Calculations on NiHgF3 (Pm-3m) (no spin) with GGA-PBEsol (remark: doubtful) yield a DOS within ~0.4 eV of E<sub>F</sub> of 0.753 states/eV per atom and a total energy minus that of the run with ferromagnetic starting moments of 199.1 meV per Ni atom.
Calculations on InSbTe3 (P-1) with PBE+D3(BJ) yield a DOS within ~0.4 eV of E<sub>F</sub> of 0.286 states/eV per atom.
Calculations on Nb₃ReS₄Se₄ (P3m1) ((0001) biaxial strain, ε = +1%) with PBE+D3(BJ) yield a DOS within ~0.4 eV of E<sub>F</sub> of 0.663 states/eV per atom, a ΔE vs. the undeformed cell of 2.202 meV/atom and a mean in-plane stress σ<sub>∥</sub> (positive = tensile) of 2.057 GPa.
Calculations on MnFeCoNi (Pmm2) with RPBE yield a DOS within ~0.4 eV of E<sub>F</sub> of 1.185 states/eV per atom and a largest local magnetic moment (spin contribution) of 2.524 μB.
Calculations on NbMoS<sub>3</sub>Se (P3m1) with r²SCAN+D3(BJ) yield a DOS within ~0.4 eV of E<sub>F</sub> of 0.348 states/eV per atom.
With DFT-LDA, we obtain for Cu<sub>15</sub>Al<sub>4</sub> (P4/mmm) a DOS within ~0.4 eV of E<sub>F</sub> of 0.303 states/eV per atom.
Calculations on WMoGeSi3 (P4mm) (+3.6% biaxial strain in the (001) plane) with GGA-PBE yield a DOS within ~0.4 eV of E<sub>F</sub> of 0.150 states/eV per atom, a ΔE vs. the undeformed cell of 47.10 meV/atom and a mean in-plane stress σ<sub>∥</sub> (positive = tensile) of 14.06 GPa.
With GGA-PBE, we obtain for WGeSi (Amm2) (+1% uniaxial strain along [010]) (remark: doubtful) a DOS within ~0.4 eV of E<sub>F</sub> of 0.202 states/eV per atom.